Calculated properties

## La3SbTe2 (Immm)
r2SCAN+rVV10 results
real permittivity ε′ at 633 nm: 5.9
dielectric loss factor ε″ at 633 nm wavelength: 4.3

## Ra2UO2(PO4)2 (C2/m)
DFT (r2SCAN) results
energy above the hull (EAH): 0.0 meV/atom
atomization energy per atom: 5.98 eV per atom
calculated density: 6.09 g/cc
formation energy with SOC: -3.085 eV per atom

## CsCl-type CdGd (Pm-3m, #221)
DFT (r2SCAN) results
formation energy: -0.36 eV per atom

## rubidium lutetium magnesium telluride RbLuMgTe3 (P2_1/m, #11)
r2SCAN+rVV10 results
size of the Lu NMR quadrupolar coupling C_Q: 474 MHz
highest nuclear quadrupole resonance frequency of lutetium: 101 MHz
V_zz(Mg): -0.70 ×10²¹ V/m²
EFG asymmetry parameter η at the Mg site: 0.61
size of the Mg NMR quadrupolar coupling C_Q: 3.36 MHz
highest nuclear quadrupole resonance frequency of magnesium: 0.948 MHz